compound; symmetry; case; method; result
Ni; Fm-3m; in shear on (001) along [100], other stresses relaxed; DFT (PBEsol); "cell magnetic moment M_tot (1 atoms, 0% shear strain) 0.62 μ_B; cell magnetic moment M_tot (1 atoms, 1.4% shear strain) 0.62 μ_B; cell magnetic moment M_tot (1 atoms, 3.5% shear strain) 0.62 μ_B; cell magnetic moment M_tot (1 atoms, 7% shear strain) 0.62 μ_B; cell magnetic moment M_tot (1 atoms, 10.5% shear strain) 0.62 μ_B; cell magnetic moment M_tot (1 atoms, 12.2% shear strain) 0.62 μ_B"
AlN; P6₃mc; ordered alloy with Mg on 1 of 8 Al sites, wurtzite structure, neutral Al7MgN8 cell of symmetry P3m1, in tension along [0001], other stresses relaxed; r2SCAN meta-GGA; "total magnetization per 16-atom cell under 0% tensile strain 1 μ_B; total magnetization per 16-atom cell under 1% tensile strain 1 μ_B; total magnetization per 16-atom cell under 2.5% tensile strain 1 μ_B; total magnetization per 16-atom cell under 5% tensile strain 1 μ_B; total magnetization per 16-atom cell under 7.5% tensile strain 1 μ_B; total magnetization per 16-atom cell under 10% tensile strain 1 μ_B"
Fe; Im3̄m; in tension along [111], other stresses relaxed; DFT (PBEsol); "total magnetization per 1-atom cell under 0% tensile strain 2.1 μ_B; total magnetization per 1-atom cell under 1% tensile strain 2.11 μ_B; total magnetization per 1-atom cell under 2.5% tensile strain 2.12 μ_B; total magnetization per 1-atom cell under 5% tensile strain 2.16 μ_B; total magnetization per 1-atom cell under 7.5% tensile strain 2.2 μ_B; total magnetization per 1-atom cell under 10% tensile strain 2.23 μ_B"